Simulation summary

LaCuAs (lanthanum copper arsenide) [P6̄m2, hexagonal] was studied in vdW-DF-C09, where its electronic density of states near the Fermi level (within about 0.2 eV) equals 0.876 states/eV per atom and its average Fermi velocity equals 2.766 10⁵ m/s. Within r2SCAN+SOC, the Ni-Ga-Al compound NiGa₂Al₆ [P6̄2m, hexagonal] is found to have an electronic density of states near the Fermi level (within about 0.2 eV) of 0.203 states/eV per atom. Within r²SCAN, the Sc-Cd compound ScCd₂ [P6/mmm, hexagonal] (lattice fixed to that of YCd₂) is found to have an electronic density of states near the Fermi level (within about 0.2 eV) of 0.821 states/eV per atom, an average Fermi velocity of 4.656 10⁵ m/s, a ħω_p (directional average) of 4.983 eV, an ab-plane unscreened plasma frequency of 4.497 eV, a Drude ħω_p (c-axis component) of 5.835 eV and a directionally averaged resistivity–mean free path product of 11.38 10⁻¹⁶ Ω m². Within rMS-RPBEl, the Sc-Co-Ni compound Sc₅Co₄Ni [P4/mmm, tetragonal] ([100] axis strained by +2.4%, remaining dimensions unchanged) is found to have an electronic density of states near the Fermi level (within about 0.2 eV) of 0.445 states/eV per atom, an electron spin polarization in an energy window around E_F of 25.81 % and a largest atomic spin magnetic moment of 1.047 μB. Within LAK, HfRh2Pd [P4/mmm] is found to have an electronic density of states near the Fermi level (within about 0.2 eV) of 0.942 states/eV per atom and an average Fermi velocity of 3.686 10⁵ m/s. Within BEEF-vdW, Ga3AlN3Sb [Cm] (+2.4% biaxial strain in the (001) plane) is found to have an electronic density of states near the Fermi level (within about 0.2 eV) of 0.045 states/eV per atom, an E_strained − E_unstrained of 7.799 meV atom⁻¹ and a mean biaxial stress (tension positive) of 3.403 GPa. Within vdW-DF-C09, the Ta-Mo compound Ta₄Mo [C2/m, monoclinic] is found to have an electronic density of states near the Fermi level (within about 0.2 eV) of 1.057 states/eV per atom. Al₃GaN₃P [Cm, monoclinic] (biaxial ε_∥ = +3%, (010) plane) was studied in r²SCAN, where its electronic density of states near the Fermi level (within about 0.2 eV) equals 0.065 states/eV per atom, its E_strained − E_unstrained equals 20.67 meV atom⁻¹ and its mean biaxial stress (tension positive) equals 7.956 GPa.